Calculated properties

r2SCAN+rVV10 predicts that Pt2AsP3 (R-3) has a G of 124 GPa and a modulus of elasticity of 304 GPa.

r²SCAN gives iron palladium (P2/m) a G of 43 GPa and a modulus of elasticity of 120 GPa.

r²SCAN gives NiBe16Si16As32 (P1) a G of 62 GPa and a modulus of elasticity of 149 GPa.

r²SCAN gives TaW8Re4Si26 (I4/m) a G of 185 GPa and a modulus of elasticity of 438 GPa.

r²SCAN gives fluorite-type PtAl2 (Fm-3m) a G of 45 GPa and a modulus of elasticity of 123 GPa.

r²SCAN gives the Ba-Pt-Sn compound BaPtSn (P2_13) a G of 18 GPa and a modulus of elasticity of 48 GPa.

r²SCAN predicts that AgNb2O6 (Pbcn) has a G of 53 GPa and a modulus of elasticity of 140 GPa.

r2SCAN+U predicts that Fe11Ti(PO4)8 (P-1) has a G of 45 GPa and a modulus of elasticity of 118 GPa.

r²SCAN predicts that TaRh6In5 (P2/m) has a G of 68 GPa and a modulus of elasticity of 180 GPa.

r²SCAN gives strontium metaplumbate (R-3) a G of 38 GPa and a modulus of elasticity of 101 GPa.

r²SCAN predicts that RbNb4O10 (C2/m) has a G of 20 GPa and a modulus of elasticity of 49 GPa.

r²SCAN gives Ge39TcTe8Se32 (P1) a G of 17 GPa and a modulus of elasticity of 39 GPa.

r²SCAN predicts that Ca8In2O11 (calcium indium oxide) (P-1) has a G of 70 GPa and a modulus of elasticity of 174 GPa.

r2SCAN+rVV10 gives MgCdZn2Te4 (magnesium cadmium zinc telluride) (I-42m) a G of 18 GPa and a modulus of elasticity of 47 GPa.

r2SCAN+U gives NiRh3O8 (nickel rhodium oxide) (Fmmm) a G of 85 GPa and a modulus of elasticity of 224 GPa.

r²SCAN predicts that ScHfN (Cmmm) has a G of 98 GPa and a modulus of elasticity of 244 GPa.

r2SCAN+rVV10 gives TlTmHfSe4 (thallium thulium hafnium selenide) (P-1) a G of 19 GPa and a modulus of elasticity of 48 GPa.

In experiments on LiTaO3 (R3c), the shear modulus is 92.02 GPa (trigonal, 298 K, Hill average of single-crystal elastic constants) and the Young's modulus is 200 GPa (approximate value). r²SCAN predicts that ferroelectric lithium metatantalate has a G of 93 GPa and a modulus of elasticity of 226 GPa.

r²SCAN gives NaSb3O8 (P21/c) a G of 85 GPa and a modulus of elasticity of 217 GPa.

r²SCAN gives the Fe-Ni-Os-Zn compound FeNi12OsZn2 (P4/mmm) a G of 100 GPa and a modulus of elasticity of 259 GPa.

r2SCAN+rVV10 gives lithium bichromate (P2_1/c) a G of 30 GPa and a modulus of elasticity of 74 GPa.

r²SCAN predicts that Na2SrV4O12 (P4/nbm) has a G of 26 GPa and a modulus of elasticity of 66 GPa.

r²SCAN gives Fe2AlGeSi (Pmma) a G of 97 GPa and a modulus of elasticity of 232 GPa.

r2SCAN+rVV10 gives digallium trisulfide (Imm2) a G of 11 GPa and a modulus of elasticity of 28 GPa.

r²SCAN predicts that Sr3YbO4 (strontium ytterbium oxide) (Pm-3m) has a G of 66 GPa and a modulus of elasticity of 162 GPa.

r2SCAN+rVV10 gives CuMnP2S6 (C2) a G of 18 GPa and a modulus of elasticity of 46 GPa.

r²SCAN gives the Ni-Ga compound NiGa2 (I4/mmm) a G of 71 GPa and a modulus of elasticity of 179 GPa.

r²SCAN predicts that LuSc(BO3)2 (R-3) has a G of 77 GPa and a modulus of elasticity of 201 GPa.

GGA-PBEsol gives the Sc-Zr-Re compound Sc17Zr18Re (P312) a G of 24 GPa and a modulus of elasticity of 65 GPa.

r2SCAN+rVV10 gives GeSi15C16 (Pm) a G of 199 GPa and a modulus of elasticity of 461 GPa.

r²SCAN gives Dy4O5S (P-3m1) a G of 62 GPa and a modulus of elasticity of 163 GPa.

r²SCAN gives Cd2Zn2PSeSBr (Pc) a G of 18 GPa and a modulus of elasticity of 49 GPa.